Calculated properties

Task: estimate the r2SCAN+rVV10 result for NiIr$_{3}$B$_{3}$ [R$\bar{3}$, No. 148].
Answer: magnetization M 0.00 μ_B/atom

Q: What does DFT (r2SCAN) give for Cu$_{5}$Sn$_{2}$Te$_{7}$ [C2, No. 5]?
A: The magnetization M is 0.00 μ_B/atom.